First-principles data

Task: estimate the PBEsol result for chromium diffusing interstitially in wurtzite AlN (path: the lowest for long-range travel within one plane, charge 0) (remark: a change of spin could lower the barrier; not checked against measurements).
Answer: diffusion energy barrier 1.49 eV and migration volume (positive if pressure raises the barrier) 9.5 Å3

Q: What does HSE06 give for C migration by the interstitial mechanism in HfZrO4 (Pc) (an ordered alloy, path: the lowest for long-range travel along one line, charge -2) (remark: not checked against measurements)?
A: The diffusion energy barrier is 1.44 eV.

Task: estimate the r2SCAN result for the Cu adatom on the mixed Al–Cu termination of C2/m CuAl(20-1) (ideal cut, cell with β = 125°) (remark: this method missed its lab check on pure metals' adatoms; a lower form of the defect may exist; another, rearranged cut of this plane is lower; this ideal face wouldn't be stable in equilibrium).
Answer: migration energy barrier in the [0-10] direction 1.08 eV and effective diffusion barrier along [0-10], formation energy plus migration barrier, stoichiometric crystal at 300 °C 1.27 eV

Q: What does optB86b-vdW on r²SCAN geometries give for copper diffusing interstitially in MoSi2 (No. 139) (remark: not checked against measurements)?
A: The barrier to migration parallel to the (001) plane is 3.14 eV and the upper bound on the migration barrier for three-dimensional diffusion is 3.54 eV.

Q: What does r2SCAN give for vacancy-assisted ruthenium migration in MoP (No. 187) (replacing molybdenum, with a molybdenum-site vacancy as its partner) (remark: not checked against measurements; a structure wasn't relaxed in its final electronic state; a saddle isn't fully relaxed; activation energies built on it missed their lab check)?
A: The barrier to migration parallel to the (001) plane is 3.90 eV, the upper bound on the migration barrier for three-dimensional diffusion is 5.45 eV and the maximum saddle-point energy of the dopant-moving jumps, with the lowest dopant–vacancy pair as zero is 2.70 eV.

Task: estimate the PBEsol result for the Al-site vacancy at the Al-terminated surface of the CsCl-type NiAl(210) slab (ideal bulk truncation, energetically most favorable termination) (remark: the same calculation in r2SCAN missed its lab check on pure metals' adatoms).
Answer: migration energy barrier in the [001] direction 1.03 eV, effective diffusion barrier along [001], formation energy plus migration barrier, stoichiometric crystal at 300 °C 1.54 eV, hopping barrier across [001] 2.27 eV and total activation energy of diffusion (E_form + E_mig), direction perpendicular to [001], stoichiometric crystal at 300 °C 2.77 eV

Q: What does HSE06 give for boron diffusing interstitially in anatase (TiO2) (path: the lowest for long-range travel, charge +3) (remark: not checked against measurements)?
A: The diffusion energy barrier is 1.07 eV, the migration volume (positive if pressure raises the barrier) is 2.4 Å3, the dE_m/dε for in-plane biaxial strain, (001) plane (ε > 0 in tension) is -59 meV/%, the minimum strain derivative of the migration barrier over orientations, uniaxial stress along [100] (tensile strain positive) is -26 meV/% and the (∂E_m/∂ε)_max over orientations, uniaxial stress along [100], tension positive is -21 meV/%.

Q: What does HSE06 give for silicon diffusing interstitially in rutile GeO2 (No. 136) (path: the lowest for long-range travel along one line, charge +4) (remark: not checked against measurements)?
A: The diffusion energy barrier is 0.79 eV, the migration volume (positive if pressure raises the barrier) is -0.7 Å3, the dE_m/dε for in-plane biaxial strain, (001) plane (ε > 0 in tension) is 24 meV/% and the change in migration barrier per unit tensile strain, uniaxial stress along [100] is 7 meV/%.

Task: estimate the optB86b-vdW on r²SCAN geometries result for vacancy-assisted aluminum migration in VN (No. 187) (replacing vanadium, with a vanadium-site vacancy as its partner) (remark: not checked against measurements; a structure wasn't relaxed in its final electronic state; activation energies built on it missed their lab check).
Answer: barrier to migration parallel to the (001) plane 2.63 eV, upper bound on the migration barrier for three-dimensional diffusion 3.08 eV and maximum saddle-point energy of the dopant-moving jumps, with the lowest dopant–vacancy pair as zero 1.27 eV

Task: estimate the PBEsol on r²SCAN geometries result for vacancy-assisted tantalum migration in RuAl (No. 221) (replacing aluminum, with an aluminum-site vacancy as its partner) (remark: not checked against measurements; activation energies built on it missed their lab check).
Answer: migration barrier in all three dimensions 4.00 eV and maximum saddle-point energy of the dopant-moving jumps, with the lowest dopant–vacancy pair as zero 4.00 eV

Q: What does r2SCAN give for Ti migration by the interstitial mechanism in WSi2 (I4/mmm) (remark: not checked against measurements)?
A: The barrier to migration parallel to the (001) plane is 1.15 eV and the upper bound on the migration barrier for three-dimensional diffusion is 3.38 eV.

Task: estimate the HSE06 result for Si migration by the interstitial mechanism in zinc-blende GaP (F-43m) (path: the lowest for long-range travel, charge 0) (remark: not checked against measurements).
Answer: diffusion energy barrier 0.97 eV

Q: What does RPBE give for diffusion of the Al self-interstitial along the coincidence interface of CoAl(110) with Si-terminated 3C-SiC(111) (matched at 8:11 surface cells, rotated by 12.4°, SiC strained by 3.1% and -3.3%) (remark: the same calculation in r2SCAN missed its lab check; an idealized interface; metastable, as the host can rebuild around the defect; the host has moments that may be an artifact; not relaxed in its magnetic state; may depend on the cell's width; the interface was relaxed in a higher electronic state)?
A: The energy barrier to migration along [001] is 1.55 eV.

Q: What does PBEsol give for Mo-Si divacancy in Mo5Si3 (I4/mcm) (remark: the same calculation in r2SCAN missed its lab check on diffusion in compounds; a lower path may exist)?
A: The migration barrier in the basal plane is 2.82 eV, the sum of defect formation energy and basal-plane migration barrier, stoichiometric crystal at 300 °C is 5.65 eV, the migration energy in the basal plane, referenced to the lowest-energy metastable state on the migration path is 1.77 eV, the E_m along c is 1.95 eV and the c-axis diffusion activation energy Q, E_f + E_m, stoichiometric composition at 300 °C is 4.79 eV.

Q: What does RPBE+D4 give for diffusion of the Al self-interstitial along the coincidence interface of Al-terminated θ-CuAl2(001) with two sheets of graphene (cell matching 3:20, misorientation 15°, strain on graphene 3.5%/-0.4%) (remark: the same calculation in r2SCAN missed its lab check; an idealized interface; its dispersion energy is unsure)?
A: The energy barrier to migration along [010] is 0.44 eV and the energy barrier to migration along [-100] is 0.44 eV.

Q: What does r2SCAN give for vacancy-assisted lithium migration in Ta2N (No. 162) (replacing tantalum, with a tantalum-site vacancy as its partner) (remark: not checked against measurements; activation energies built on it missed their lab check)?
A: The barrier to migration parallel to the (001) plane is 3.63 eV, the upper bound on the migration barrier for three-dimensional diffusion is 4.04 eV and the maximum saddle-point energy of the dopant-moving jumps, with the lowest dopant–vacancy pair as zero is 1.41 eV.

Task: estimate the HSE06 on r²SCAN geometries result for Ag migration by the vacancy mechanism in HfN (Fm-3m) (on Hf's site, paired with a vacancy of Hf) (remark: not checked against measurements; a hybrid on so coarse a k-mesh is unreliable in a metal; activation energies built on it missed their lab check).
Answer: migration barrier in all three dimensions 3.78 eV

Task: estimate the PBEsol result for diffusion of the interstitial C along the (211) twin boundary in θ-CuAl2 (remark: not checked against measurements).
Answer: energy barrier to migration along [01-1] 0.95 eV, activation energy for in-plane migration normal to [01-1] 0.95 eV, excess migration barrier over bulk for the easiest direction 0.23 eV and migration barrier in the easiest direction minus the bulk's, plus the segregation energy -0.08 eV

Task: estimate the PBEsol result for boron diffusing interstitially in cubic GaAs (path: the lowest for long-range travel, charge -1).
Answer: diffusion energy barrier 0.97 eV

Task: estimate the r2SCAN result for diffusion of the interstitial C along the Σ5 (210)[001] symmetric tilt grain boundary in L12 Al3Sc (remark: not checked against measurements).
Answer: energy barrier to migration along [001] 1.07 eV, energy barrier to migration along [1-20] 1.32 eV, excess migration barrier over bulk for the easiest direction -0.91 eV and migration barrier in the easiest direction minus the bulk's, plus the segregation energy -1.30 eV

Q: What does optB86b-vdW on r²SCAN geometries give for Ta migration by the vacancy mechanism in TaN (P-6m2) (self-diffusion) (remark: not checked against measurements; activation energies built on it missed their lab check)?
A: The migration barrier in all three dimensions is 3.81 eV.

Task: estimate the optB86b-vdW on r²SCAN geometries result for Fe migration by the vacancy mechanism in Cu (Fm-3m) (on Cu's site, paired with a vacancy of Cu) (remark: not checked against measurements).
Answer: migration barrier in all three dimensions 0.80 eV, maximum saddle-point energy of the dopant-moving jumps, with the lowest dopant–vacancy pair as zero 0.80 eV and solute–vacancy binding enthalpy at 0 K (positive when the pair is bound) 0.02 eV

Q: What does HSE06 on r²SCAN geometries give for copper diffusing interstitially in W2C (No. 162) (remark: not checked against measurements; a hybrid on so coarse a k-mesh is unreliable in a metal)?
A: The barrier to migration parallel to the (001) plane is 1.75 eV.

Q: What does r2SCAN give for the Al vacancy on Li-terminated L12 Al3Li(100) (top atoms shifted to the lowest form found in the cut's own cell) (remark: this method missed its lab check on pure metals' adatoms; this form of the face wouldn't be stable in equilibrium)?
A: The migration energy E_m is 0.68 eV.

Q: What does RPBE give for the Ru vacancy on Ru/Si-terminated Pnma Ru2Si(100) (ideal bulk truncation, energetically most favorable termination) (remark: the same calculation in r2SCAN missed its lab check on pure metals' adatoms; a lower path may exist; a lower form of the defect may exist; may depend on the cell's size; may include the magnetism of the slab's underside; uses lower magnetic states in which it wasn't relaxed; this ideal face wouldn't be stable in equilibrium)?
A: The hopping barrier across [010] is 2.60 eV and the hopping barrier across [010] measured from the deepest metastable state on the hop path is 2.41 eV.

Task: estimate the HSE06 result for Cl migration by the interstitial mechanism in wurtzite GaN (P63mc) (path: the lowest for long-range travel within one plane, charge -1) (remark: not checked against measurements).
Answer: diffusion energy barrier 1.20 eV

Q: What does PBEsol give for diffusion of the Si self-interstitial in bulk MnP-type NiSi (remark: not checked against measurements; the defect's lowest form includes an antisite, and might come apart)?
A: The energy barrier for migration is 1.13 eV.

Task: estimate the RPBE on r²SCAN geometries result for Ni migration by the vacancy mechanism in Mo (Im-3m) (on Mo's site, paired with a vacancy of Mo) (remark: not checked against measurements).
Answer: migration barrier in all three dimensions 1.08 eV, maximum saddle-point energy of the dopant-moving jumps, with the lowest dopant–vacancy pair as zero 0.59 eV and solute–vacancy binding enthalpy at 0 K (positive when the pair is bound) 0.27 eV

Q: What does PBEsol give for the Si vacancy on Pt-terminated I4/mmm Pt2Si(101) (ideal bulk truncation, energetically most favorable termination) (remark: the same calculation in r2SCAN missed its lab check on pure metals' adatoms; a lower path may exist; this ideal face wouldn't be stable in equilibrium)?
A: The migration energy barrier in the [010] direction is 2.10 eV, the effective diffusion barrier along [010], formation energy plus migration barrier, stoichiometric crystal at 300 °C is 4.06 eV, the hopping barrier across [010] is 2.29 eV and the total activation energy of diffusion (E_form + E_mig), direction perpendicular to [010], stoichiometric crystal at 300 °C is 4.25 eV.

Task: estimate the PBEsol result for diffusion of the Ti vacancy along the (011) twin boundary in C54 TiSi2 (cell setting with a < b < c) (remark: not checked against measurements).
Answer: energy barrier to migration along [100] 4.08 eV, energy barrier to migration along [01-1] 2.50 eV, excess migration barrier over bulk for the easiest direction -1.35 eV and migration barrier in the easiest direction minus the bulk's, plus the segregation energy -1.69 eV

Task: estimate the rev-vdW-DF2 result for diffusion of the Si vacancy along the coincidence interface of tetragonal MoSi2(110) with two sheets of graphene (cell matching 4:13, misorientation 13.9°, strain on graphene 2.1%/1.8%) (remark: the same calculation in r2SCAN missed its lab check; an idealized interface).
Answer: energy barrier to migration along [-111] 0.44 eV, activation energy for in-plane migration normal to [-111] 0.44 eV, excess migration barrier over bulk for the easiest direction -0.07 eV and migration barrier in the easiest direction minus the bulk's, plus the segregation energy -1.52 eV

Q: What does PBEsol give for fluorine diffusing interstitially in alpha-Ta (path: the lowest for long-range travel)?
A: The diffusion energy barrier is 0.44 eV.